Computed values

| Formula | Symmetry | Method | Formation energy [eV per atom] |
|---|---|---|---|
| BiHP4O12 | No. 2 | r2SCAN | -2.10 |
| Y2CSe | R3m | r2SCAN | -1.34 |
| LaYIr4Si4 | P4/mmm | r2SCAN | -1.15 |
| Ba2RuRhSi2 | No. 115 | r²SCAN+rVV10 | -0.74 |
| BaCuAs | No. 187 | r²SCAN+rVV10 | -0.91 |
| Chevrel-phase SnMo6S8 | - | r2SCAN | -0.75 |
| Sm2Al3Ge4 | No. 64 | r2SCAN | -0.50 |
| Lu5Au2Te2 | No. 64 | r²SCAN+rVV10 | -1.07 |
| BaPd4B | No. 62 | r2SCAN | -0.52 |
| C10H6N8 | No. 14 | r²SCAN+rVV10 | 0.21 |
| Mg2Ag3Ga4 | No. 12 | r2SCAN | -0.04 |
| C18H16O5 | No. 2 | r²SCAN+rVV10 | -0.21 |